Computed values

Crystal	System	Method	Remark	Result
SiFI₂* dissociation to SiFI* + I* over the hexagonal MoSi₂(101̄1) surface with Si termination	-	harmonic transition-state theory on rev-vdW-DF2	this method missed its lab check on barriers; an adsorbate has partly split; the surface itself rearranges	log10(k1/s⁻¹), forward step, T = 200 °C 10.5; log10(k1/s⁻¹), forward step, T = 300 °C 10.8; log10(k1/s⁻¹), forward step, T = 400 °C 11.0
elementary step AlH₃* + * → AlH₂* + H* on Ni(111)	-	harmonic transition-state theory on r²SCAN+rVV10//rev-vdW-DF2	the same calculation in rev-vdW-DF2 missed its lab check on barriers; a reactant or product has no intact minimum; further bonds break past the saddle	log10(k1/s⁻¹), forward step, T = 200 °C 12.9; log10(k1/s⁻¹), forward step, T = 300 °C 13.0; log10(k1/s⁻¹), forward step, T = 400 °C 13.0; log10 of the reactive sticking probability at 300 °C 0.0
dissociation of adsorbed SiN into adsorbed N and Si on Al/Ni-terminated NiAl(110)	-	harmonic transition-state theory on r²SCAN+rVV10//rev-vdW-DF2	the same calculation in rev-vdW-DF2 missed its lab check on barriers	log10(k1/s⁻¹), forward step, T = 200 °C 2.0; log10(k1/s⁻¹), forward step, T = 300 °C 3.9; log10(k1/s⁻¹), forward step, T = 400 °C 5.3; lg(k_rev/s⁻¹) at 300 °C, site-normalised, unit coverages 6.6
elementary step CH₃N* + * → CH₂N* + H* on Co(0001)	-	harmonic transition-state theory on RPBE//rev-vdW-DF2	-	log10(k1/s⁻¹), forward step, T = 200 °C 4.7; log10(k1/s⁻¹), forward step, T = 300 °C 6.0; log10(k1/s⁻¹), forward step, T = 400 °C 7.0; lg(k_rev/s⁻¹) at 300 °C, site-normalised, unit coverages 7.5
reaction Ta((CH3)3CN)(N(CH3)2)(NH2)* → Ta((CH3)3CN)(N(CH3)2)* + NH2* on N-terminated ε-TaN(10-11)	-	harmonic transition-state theory on RPBE//rev-vdW-DF2	-	log10(k1/s⁻¹), forward step, T = 200 °C 4.7; log10(k1/s⁻¹), forward step, T = 300 °C 6.2; log10(k1/s⁻¹), forward step, T = 400 °C 7.3; lg(k_rev/s⁻¹) at 300 °C, site-normalised, unit coverages 5.3
cyclo[C(CC)CHCH(O)CHCHCH]* + * → cyclo[C(CC)CCH(O)CHCHCH]* + H* over Mo(111)	-	harmonic transition-state theory on r²SCAN+rVV10//rev-vdW-DF2	the same calculation in rev-vdW-DF2 missed its lab check on barriers	log10(k1/s⁻¹), forward step, T = 200 °C 6.1; log10(k1/s⁻¹), forward step, T = 300 °C 7.3; log10(k1/s⁻¹), forward step, T = 400 °C 8.2; lg(k_rev/s⁻¹) at 300 °C, site-normalised, unit coverages 3.2
the reaction N2H4* → NH2NH* + H* on Hf/N-terminated HfN(100)	-	harmonic transition-state theory on r²SCAN+rVV10//rev-vdW-DF2	the same calculation in rev-vdW-DF2 missed its lab check on barriers; the program warned about an electronic state; the barrier may be too low, as DFT didn't follow the whole path	log10(k1/s⁻¹), forward step, T = 200 °C 7.3; log10(k1/s⁻¹), forward step, T = 300 °C 8.2; log10(k1/s⁻¹), forward step, T = 400 °C 8.9; lg(k_rev/s⁻¹) at 300 °C, site-normalised, unit coverages -3.0
conversion of adsorbed SiH₄ and adsorbed chlorine into adsorbed SiH₃ and adsorbed HCl on Cu(111)	-	harmonic transition-state theory on rev-vdW-DF2	this method missed its lab check on barriers	log10 of the forward rate constant in s⁻¹ at 200 °C, per site at unit coverages 4.6; log10 of the forward rate constant in s⁻¹ at 300 °C, per site at unit coverages 6.0; log10 of the forward rate constant in s⁻¹ at 400 °C, per site at unit coverages 7.1; lg(k_rev/s⁻¹) at 300 °C, site-normalised, unit coverages 9.5
elementary step AlH₃Cl* + * → AlH₂Cl* + H* on W(110)	-	harmonic transition-state theory on rev-vdW-DF2	this method missed its lab check on barriers	log10(k1/s⁻¹), forward step, T = 200 °C 12.8; log10(k1/s⁻¹), forward step, T = 300 °C 12.9; log10(k1/s⁻¹), forward step, T = 400 °C 12.9; lg(k_rev/s⁻¹) at 300 °C, site-normalised, unit coverages 10.6
the reaction Al(C2H5)I* → Al(C2H5)* + I* on Al/Sc-terminated Al3Sc(111)	-	harmonic transition-state theory on RPBE//rev-vdW-DF2	-	log10(k1/s⁻¹), forward step, T = 200 °C 12.2; log10(k1/s⁻¹), forward step, T = 300 °C 12.2; log10(k1/s⁻¹), forward step, T = 400 °C 12.3; lg(k_rev/s⁻¹) at 300 °C, site-normalised, unit coverages 11.0
elementary step CH₃CNHCH₂* + * → CH₃CNHCH* + H* on Ru(0001)	-	harmonic transition-state theory on optB88-vdW//rev-vdW-DF2	the same calculation in rev-vdW-DF2 missed its lab check on barriers	log10(k1/s⁻¹), forward step, T = 200 °C 10.7; log10(k1/s⁻¹), forward step, T = 300 °C 11.3; log10(k1/s⁻¹), forward step, T = 400 °C 11.7; lg(k_rev/s⁻¹) at 300 °C, site-normalised, unit coverages 7.6
surface step SiH₄* + Br* ⟶ SiH₃* + HBr* on NbSi₂(101̄2) terminated by Si	-	harmonic transition-state theory on RPBE//rev-vdW-DF2	the surface itself rearranges; a lower path, on which other bonds change too, may exist; only an estimate, as no saddle converged	log10 of the forward rate constant in s⁻¹ at 200 °C, per site at unit coverages -4.2; log10 of the forward rate constant in s⁻¹ at 300 °C, per site at unit coverages -1.1; log10 of the forward rate constant in s⁻¹ at 400 °C, per site at unit coverages 1.1; lg(k_rev/s⁻¹) at 300 °C, site-normalised, unit coverages 6.2
CH₂N_ad → HCN_ad + H_ad on IrSi (011) (Si-terminated, axes b < a < c)	-	harmonic transition-state theory on r²SCAN+rVV10//rev-vdW-DF2	the same calculation in rev-vdW-DF2 missed its lab check on barriers	log10(k1/s⁻¹), forward step, T = 200 °C 1.0; log10(k1/s⁻¹), forward step, T = 300 °C 2.9; log10(k1/s⁻¹), forward step, T = 400 °C 4.1; lg(k_rev/s⁻¹) at 300 °C, site-normalised, unit coverages 1.5
the reaction TiNF2* → TiF2* + N* on N/Ti-terminated TiN(100)	-	harmonic transition-state theory on rev-vdW-DF2	this method missed its lab check on barriers	log10(k1/s⁻¹), forward step, T = 200 °C -15.9; log10(k1/s⁻¹), forward step, T = 300 °C -10.8; log10(k1/s⁻¹), forward step, T = 400 °C -7.2; lg(k_rev/s⁻¹) at 300 °C, site-normalised, unit coverages 10.9
reaction Ti(CH3CH(CH3)O)3(CH3C(CH3)O)* → Ti(CH3CH(CH3)O)3* + CH3C(CH3)O* on Si-terminated C49-TiSi2(021) (axes a < c < b)	-	harmonic transition-state theory on RPBE//rev-vdW-DF2	the barrier may be too low, as DFT didn't follow the whole path	log10(k1/s⁻¹), forward step, T = 200 °C -6.4; log10(k1/s⁻¹), forward step, T = 300 °C -3.3; log10(k1/s⁻¹), forward step, T = 400 °C -1.0
reaction Co(EtCp)2* → Co(EtCp)* + (EtCp)* on Si-terminated CoSi2(111)	-	harmonic transition-state theory on RPBE//rev-vdW-DF2	the saddle is mainly another motion than the bond's breaking	log10(k1/s⁻¹), forward step, T = 200 °C -8.9; log10(k1/s⁻¹), forward step, T = 300 °C -4.9; log10(k1/s⁻¹), forward step, T = 400 °C -2.1; lg(k_rev/s⁻¹) at 300 °C, site-normalised, unit coverages -10.7; log10 of the reactive sticking probability at 300 °C -20.3
the reaction CNH2* → CNH* + H* on Ni-terminated δ-Ni2Si(100) (axes b < a < c)	-	harmonic transition-state theory on RPBE//rev-vdW-DF2	-	log10(k1/s⁻¹), forward step, T = 200 °C 6.0; log10(k1/s⁻¹), forward step, T = 300 °C 7.4; log10(k1/s⁻¹), forward step, T = 400 °C 8.4; lg(k_rev/s⁻¹) at 300 °C, site-normalised, unit coverages 2.6
reaction Al(N(CH3)2)2I* → Al(N(CH3)2)I* + N(CH3)2* on Al-terminated θ-CuAl2(001)	-	harmonic transition-state theory on rev-vdW-DF2	this method missed its lab check on barriers	log10(k1/s⁻¹), forward step, T = 200 °C 4.1; log10(k1/s⁻¹), forward step, T = 300 °C 5.8; log10(k1/s⁻¹), forward step, T = 400 °C 7.0; lg(k_rev/s⁻¹) at 300 °C, site-normalised, unit coverages 6.3; log10 of the reactive sticking probability at 300 °C 0.0
elementary step CFO* + * → CF* + O* on Ir(211)	-	harmonic transition-state theory on rev-vdW-DF2	this method missed its lab check on barriers	log10(k1/s⁻¹), forward step, T = 200 °C -4.1; log10(k1/s⁻¹), forward step, T = 300 °C -1.2; log10(k1/s⁻¹), forward step, T = 400 °C 0.8; lg(k_rev/s⁻¹) at 300 °C, site-normalised, unit coverages -1.8
CHNH₂* → CNH₂* + H* on Al/Rh-terminated RhAl(110)	-	harmonic transition-state theory on rev-vdW-DF2	this method missed its lab check on barriers	log10(k1/s⁻¹), forward step, T = 200 °C 7.2; log10(k1/s⁻¹), forward step, T = 300 °C 8.2; log10(k1/s⁻¹), forward step, T = 400 °C 8.9; lg(k_rev/s⁻¹) at 300 °C, site-normalised, unit coverages 5.1
surface reaction CH₂NH_ads → CH₂_ads + NH_ads over Pt(111)	-	harmonic transition-state theory on optB88-vdW//rev-vdW-DF2	the same calculation in rev-vdW-DF2 missed its lab check on barriers	log10(k1/s⁻¹), forward step, T = 200 °C -4.4; log10(k1/s⁻¹), forward step, T = 300 °C -1.2; log10(k1/s⁻¹), forward step, T = 400 °C 1.1; lg(k_rev/s⁻¹) at 300 °C, site-normalised, unit coverages -1.1; log10 of the reactive sticking probability at 300 °C -7.2
AlClI₂* → AlI₂* + Cl* on Al/Ir-terminated IrAl(110)	-	harmonic transition-state theory on rev-vdW-DF2	this method missed its lab check on barriers; further bonds break past the saddle	log10(k1/s⁻¹), forward step, T = 200 °C 4.1; log10(k1/s⁻¹), forward step, T = 300 °C 5.5; log10(k1/s⁻¹), forward step, T = 400 °C 6.6; lg(k_rev/s⁻¹) at 300 °C, site-normalised, unit coverages 12.3; log10 of the reactive sticking probability at 300 °C 0.0
elementary step RuH(PF₃)₃* + * → Ru(PF₃)₃* + H* on RuAl(100) with Al termination	-	harmonic transition-state theory on RPBE//rev-vdW-DF2	-	log10(k1/s⁻¹), forward step, T = 200 °C 6.9; log10(k1/s⁻¹), forward step, T = 300 °C 8.1; log10(k1/s⁻¹), forward step, T = 400 °C 8.9; lg(k_rev/s⁻¹) at 300 °C, site-normalised, unit coverages 2.6
the reaction EtCpH* → (EtCp)* + H* on Al/Co-terminated CoAl(110)	EtCpH: 1-ethylcyclopentadiene	harmonic transition-state theory on rev-vdW-DF2	this method missed its lab check on barriers	log10(k1/s⁻¹), forward step, T = 200 °C 8.7; log10(k1/s⁻¹), forward step, T = 300 °C 9.7; log10(k1/s⁻¹), forward step, T = 400 °C 10.4; lg(k_rev/s⁻¹) at 300 °C, site-normalised, unit coverages 5.1; log10 of the reactive sticking probability at 300 °C 0.0